Simulation summary

r²SCAN gives Ti2Al3Co3 [R-3m, no. 166] (fixed Ti2Al3Pt3 cell) a bulk elastic modulus of 67 GPa. PBEsol predicts that BaIrRh2In4 [R-3m, no. 166] has a bulk elastic modulus of 77 GPa. rigid-ion Morse (force field) gives MgCo2O3 [C2/m, no. 12] a bulk elastic modulus of 162 GPa. MACE-MPA-0 (machine-learned potential) gives Sc3Ge4 [Cmcm] a bulk elastic modulus of 81 GPa. r²SCAN gives Hf6InGaN [P3m1, no. 156] a bulk elastic modulus of 131 GPa. PBEsol gives TaTi2 [Fd-3m, no. 227] a bulk elastic modulus of 137 GPa. r²SCAN predicts that CoZn [Pmmn, no. 59] (fixed PdZn cell) has a bulk elastic modulus of 51 GPa. r²SCAN predicts that Ba3ZnAlSn2 [Imm2] has a bulk elastic modulus of 32 GPa. PBEsol gives Fe2NiZnN [P4/mmm, no. 123] a bulk elastic modulus of 198 GPa. PET-OMat-S (machine-learned potential) predicts that CoPd2 [Pnma] has a bulk elastic modulus of 148 GPa. PET-OMat-S (machine-learned potential) predicts that PdCuIn2 [P-6m2] has a bulk elastic modulus of 93 GPa. PBEsol predicts that Ti6RuTeSe [P-62c, no. 190] has a bulk elastic modulus of 141 GPa.